Within HSE06 on r2SCAN geometries, an In atom (bonded to 5 O; 3.90 Å from the defect) at interstitial H (charge -1; as H on metal; nearest metals Zn at 1.6 Å, In at 1.9 Å, In at 3.0 Å, In at 3.4 Å and In at 3.5 Å) in amorphous phase of In-Ga-Zn-O with 3:1:1 cation stoichiometry (remark: such values missed their lab check, which had only other elements; a learned potential made the glass; usually not the lowest form at this charge) is found to have a ¹¹⁵In NQCC (C_Q) of 208 MHz.
Within LAK on r2SCAN geometries, an In atom (bonded to 6 O; to 5 O without the defect; 2.61 Å from the defect) at interstitial H (charge -1; as a hydroxyl; nearest metals Ga at 2.6 Å, In at 2.6 Å, In at 2.6 Å, Ga at 3.1 Å and In at 3.2 Å) in a-In-Ga-O (cation ratio In:Ga = 1:1) (remark: such values missed their lab check, which had only other elements; a learned potential made the glass; it may ionize in a larger cell; metals trap two of the electrons, and in HSE06 such forms are almost never as stable as charge +1; includes a lasting rearrangement of the glass) is found to have a ¹¹⁵In NQCC (C_Q) of 187 MHz.
Within HSE06 on r2SCAN geometries, an In atom (neighbours O at 2.13, 2.18, 2.22, 2.25 and 2.41 Å; H at 1.90 Å; nearest metal Zn at 3.20 Å; 1.9 Å from the defect) at interstitial H (charge -1; as H on metal; nearest metals In at 1.9 Å, In at 2.0 Å, Ga at 3.0 Å, Ga at 3.2 Å and In at 3.4 Å) in amorphous phase of In-Ga-Zn-O with 2:3:1 cation stoichiometry (remark: such values missed their lab check, which had only other elements; a learned potential made the glass; the structure isn't a minimum in HSE06; usually not the lowest form at this charge) is found to have a ¹¹⁵In NQCC (C_Q) of -245 MHz and a ηQ of 0.64.
An In atom (neighbours O at 2.07, 2.12, 2.25, 2.25 and 2.35 Å; nearest metal Ga at 3.24 Å; 3.9 Å from the defect) at an O vacancy (charge +2; the missing O was bonded to 2 In and 1 Ga; nearest metals Ga at 2.0 Å, In at 2.5 Å, In at 3.0 Å, In at 3.2 Å and Ga at 3.4 Å) in a-In-Ga-O (cation ratio In:Ga = 3:1) was studied in DFT-r2SCAN (remark: such values missed their lab check, which had only other elements; a learned potential made the glass; includes a lasting rearrangement of the glass), where its ¹¹⁵In NQCC (C_Q) equals -229 MHz and its ηQ equals 0.40.
An In atom (bonded to 5 O; 3.98 Å from the defect) at an O vacancy (charge 0; the missing O was bonded to 2 In and 1 Ga; nearest metals Ga at 1.5 Å, In at 1.9 Å, In at 2.4 Å, In at 3.2 Å and Ga at 3.3 Å) in a-In-Ga-O (cation ratio In:Ga = 2:1) was studied in HSE06 on r2SCAN geometries (remark: such values missed their lab check, which had only other elements; a learned potential made the glass; the sign means little, as η is near 1), where its ¹¹⁵In NQCC (C_Q) equals 319 MHz.
An In atom (bonded to 6 O; 3.45 Å from the defect) at an O vacancy (charge +2; the missing O was bonded to 1 Ga and 3 Zn; nearest metals Zn at 2.0 Å, Zn at 2.0 Å, Ga at 2.2 Å, Zn at 2.8 Å and Ga at 3.0 Å) in amorphous phase of In-Ga-Zn-O with 1:3:6 cation stoichiometry was studied in LAK on r2SCAN geometries (remark: such values missed their lab check, which had only other elements; a learned potential made the glass; includes a lasting rearrangement of the glass), where its ¹¹⁵In NQCC (C_Q) equals 233 MHz.
Within HSE06 on r2SCAN geometries, an In atom (with a share of the trapped electrons; neighbours O at 2.20, 2.20, 2.25 and 2.30 Å; nearest metal Zn at 2.60 Å; 1.84 Å from the defect) at an O vacancy (charge 0; the missing O was bonded to 1 In and 2 Zn; nearest metals Zn at 1.7 Å, In at 1.8 Å, Zn at 2.4 Å, In at 3.5 Å and In at 3.5 Å) in a-In-Zn-O (cation ratio In:Zn = 2:1) (remark: such values missed their lab check, which had only other elements; a learned potential made the glass; includes a lasting rearrangement of the glass) is found to have a ¹¹⁵In NQCC (C_Q) of -259 MHz and a ηQ of 0.76.
An In atom (bonded to 6 O; 2.66 Å from the defect) at an O vacancy with one H 3.7 Å away (charge -1; as H on metal; the missing O was bonded to 2 In and 2 Zn; the metals nearest to the vacant site are Zn at 1.8 Å, In at 2.0 Å, Zn at 2.3 Å, In at 2.7 Å and In at 3.4 Å) in amorphous In-Ga-Zn oxide (In:Ga:Zn = 5:1:6) was studied in LAK on r2SCAN geometries (remark: such values missed their lab check, which had only other elements; a learned potential made the glass; it may ionize in a larger cell; metals trap two of the electrons, and in HSE06 such forms are almost never as stable as charge +1), where its ¹¹⁵In NQCC (C_Q) equals 223 MHz.
An In atom (bonded to 5 O and 1 H; to 6 O without the defect; 2.05 Å from the defect) at an O vacancy holding one H (charge +1; as H on metal; the missing O was bonded to 3 In; nearest metals In at 2.0 Å, In at 2.0 Å, In at 2.2 Å, Zn at 3.3 Å and In at 3.6 Å) in a-In-Zn-O (cation ratio In:Zn = 5:1) was studied in LAK on r2SCAN geometries (remark: such values missed their lab check, which had only other elements; a learned potential made the glass), where its ¹¹⁵In NQCC (C_Q) equals -139 MHz.
Within DFT-r2SCAN, an In atom (bonded to 6 O; 2.95 Å from the defect) at interstitial H (charge +1; as a hydroxyl; nearest metals Ga at 2.4 Å, In at 2.6 Å, In at 2.7 Å, In at 2.9 Å and Ga at 3.1 Å) in a-In-Ga-O (cation ratio In:Ga = 1:2) (remark: such values missed their lab check, which had only other elements; a learned potential made the glass; the sign means little, as η is near 1) is found to have a ¹¹⁵In NQCC (C_Q) of 148 MHz and a ηQ of 0.99.
Within LAK on r2SCAN geometries, an In atom (with a share of the trapped electrons; neighbours O at 2.07, 2.21, 2.27 and 2.46 Å; nearest metal Zn at 2.55 Å; 1.76 Å from the defect) at an O vacancy (charge 0; the missing O was bonded to 1 In and 2 Zn; nearest metals Zn at 1.2 Å, In at 1.8 Å, Zn at 2.5 Å, Zn at 3.3 Å and Zn at 3.3 Å) in amorphous phase of In-Ga-Zn-O with 2:1:3 cation stoichiometry (remark: such values missed their lab check, which had only other elements; a learned potential made the glass; the sign means little, as η is near 1) is found to have a ¹¹⁵In NQCC (C_Q) of 390 MHz and a ηQ of 0.92.
An In atom (bonded to 5 O and 1 H; to 6 O without the defect; 2.26 Å from the defect) at an O vacancy holding one H (charge +1; as H on metal; the missing O was bonded to 2 In, 1 Ga and 1 Zn; nearest metals Ga at 1.9 Å, Zn at 2.1 Å, In at 2.3 Å, In at 2.7 Å and In at 3.2 Å) in amorphous phase of In-Ga-Zn-O with 3:2:1 cation stoichiometry was studied in DFT-r2SCAN (remark: such values missed their lab check, which had only other elements; a learned potential made the glass), where its ¹¹⁵In NQCC (C_Q) equals 294 MHz and its ηQ equals 0.17.
Within LAK on r2SCAN geometries, an In atom (bonded to 6 O; to 5 O without the defect; 3.57 Å from the defect) at an O vacancy with one H 2.6 Å away (charge -1; as H on metal; the missing O was bonded to 2 In and 2 Zn; the metals nearest to the vacant site are Zn at 1.6 Å, In at 1.9 Å, In at 2.1 Å, Zn at 2.5 Å and Zn at 3.5 Å) in amorphous In-Ga-Zn oxide (In:Ga:Zn = 2:1:1) (remark: such values missed their lab check, which had only other elements; a learned potential made the glass; metals trap two of the electrons, and in HSE06 such forms are almost never as stable as charge +1; the sign means little, as η is near 1) is found to have a ¹¹⁵In NQCC (C_Q) of 121 MHz.
An In atom (bonded to 6 O; 2.77 Å from the defect) at interstitial H (charge -1; as a hydroxyl; nearest metals In at 2.6 Å, Ga at 2.7 Å, In at 2.8 Å, Ga at 2.8 Å and In at 2.8 Å) in amorphous phase of In-Ga-Zn-O with 2:2:1 cation stoichiometry was studied in LAK on r2SCAN geometries (remark: such values missed their lab check, which had only other elements; a learned potential made the glass; metals trap two of the electrons, and in HSE06 such forms are almost never as stable as charge +1; includes a lasting rearrangement of the glass), where its ¹¹⁵In NQCC (C_Q) equals -113 MHz.
An In atom (bonded to 5 O at 2.07 to 2.28 Å) in amorphous In-Zn oxide (In:Zn = 1:1) (defect-free, quenched sample 7) was studied in DFT-r2SCAN (remark: such values missed their lab check, which had only other elements; a learned potential made the glass; the sign means little, as η is near 1), where its ¹¹⁵In NQCC (C_Q) equals 162 MHz and its ηQ equals 0.97.
Within HSE06 on r2SCAN geometries, an In atom (bonded to 6 O at 2.05 to 2.40 Å) in amorphous phase of In-Ga-Zn-O with 10:1:1 cation stoichiometry (melt-quench model no. 7, without defects) (remark: such values missed their lab check, which had only other elements; a learned potential made the glass) is found to have a ¹¹⁵In NQCC (C_Q) of -394 MHz.
An In atom (bonded to 6 O; 3.79 Å from the defect) at an O vacancy holding two H (charge 0; as two H on metals; the missing O was bonded to 1 In and 2 Ga; nearest metals Ga at 1.6 Å, Ga at 2.1 Å, In at 2.4 Å, Ga at 3.2 Å and Ga at 3.6 Å) in a-In-Ga-O (cation ratio In:Ga = 1:5) was studied in DFT-r2SCAN (remark: such values missed their lab check, which had only other elements; a learned potential made the glass), where its ¹¹⁵In NQCC (C_Q) equals -209 MHz and its ηQ equals 0.81.
An In atom (with a share of the trapped electrons; neighbours O at 2.14, 2.17, 2.22 and 2.37 Å; nearest metal Zn at 2.55 Å; 3.0 Å from the defect) at an O vacancy holding one H (charge -1; as H on metal; the missing O was bonded to 4 Zn; nearest metals Zn at 1.9 Å, Zn at 1.9 Å, Zn at 2.0 Å, Zn at 2.5 Å and In at 3.0 Å) in a-In-Zn-O (cation ratio In:Zn = 1:5) was studied in DFT-r2SCAN (remark: such values missed their lab check, which had only other elements; a learned potential made the glass; it may ionize in a larger cell; metals trap two of the electrons, and in HSE06 such forms are almost never as stable as charge +1), where its ¹¹⁵In NQCC (C_Q) equals -302 MHz and its ηQ equals 0.31.
Within LAK on r2SCAN geometries, an In atom (bonded to 6 O; 3.92 Å from the defect) at an O vacancy (charge +2; the missing O was bonded to 1 In, 1 Ga and 2 Zn; nearest metals Zn at 1.9 Å, Ga at 2.0 Å, Zn at 2.4 Å, In at 2.5 Å and Ga at 3.2 Å) in a-InGaZnO4 (remark: such values missed their lab check, which had only other elements; a learned potential made the glass) is found to have a ¹¹⁵In NQCC (C_Q) of -126 MHz.
Within DFT-r2SCAN, an In atom (bonded to 6 O at 2.14 to 2.29 Å) in a-In2O3 (melt-quench model no. 7, without defects) (remark: such values missed their lab check, which had only other elements; a learned potential made the glass) is found to have a ¹¹⁵In NQCC (C_Q) of 192 MHz and a ηQ of 0.46.
An In atom (with a share of the trapped electrons; neighbours O at 2.17, 2.18, 2.20 and 2.26 Å; H at 2.12 Å; nearest metal In at 2.69 Å; 1.79 Å from the defect) at an O vacancy holding one H (charge -1; as H on metal; the missing O was bonded to 4 In; nearest metals In at 1.8 Å, In at 2.1 Å, In at 2.5 Å, In at 2.5 Å and Ga at 3.4 Å) in amorphous phase of In-Ga-Zn-O with 4:1:1 cation stoichiometry was studied in DFT-r2SCAN (remark: such values missed their lab check, which had only other elements; a learned potential made the glass; it may ionize in a larger cell; metals trap two of the electrons, and in HSE06 such forms are almost never as stable as charge +1), where its ¹¹⁵In NQCC (C_Q) equals -188 MHz and its ηQ equals 0.15.
An In atom (bonded to 6 O; 3.81 Å from the defect) at interstitial H (charge -1; as H on metal; nearest metals Zn at 1.7 Å, Zn at 2.0 Å, In at 2.0 Å, In at 2.8 Å and Zn at 3.3 Å) in a-In-Zn-O (cation ratio In:Zn = 1:2) was studied in DFT-r2SCAN (remark: such values missed their lab check, which had only other elements; a learned potential made the glass; it may ionize in a larger cell; usually not the lowest form at this charge), where its ¹¹⁵In NQCC (C_Q) equals -123 MHz and its ηQ equals 0.86.
Within DFT-r2SCAN, an In atom (bonded to 5 O at 2.07 to 2.29 Å) (the higher in coupling of 2 such) in amorphous In-Ga-Zn oxide (In:Ga:Zn = 5:1:3) (defect-free, quenched sample 6) (remark: such values missed their lab check, which had only other elements; a learned potential made the glass) is found to have a ¹¹⁵In NQCC (C_Q) of 197 MHz and a ηQ of 0.82.
Within LAK on r2SCAN geometries, an In atom (bonded to 5 O; 3.67 Å from the defect) at an O vacancy holding one H (charge +1; as H on metal; the missing O was bonded to 3 Ga; nearest metals Ga at 1.8 Å, Ga at 2.0 Å, Ga at 2.5 Å, Ga at 3.4 Å and In at 3.6 Å) in amorphous In-Ga-Zn oxide (In:Ga:Zn = 1:4:1) (remark: such values missed their lab check, which had only other elements; a learned potential made the glass) is found to have a ¹¹⁵In NQCC (C_Q) of -301 MHz.